First-principles data

- ScMgCuP2 (P3m1): DFT (r2SCAN) average volume per atom 18 Å³ per atom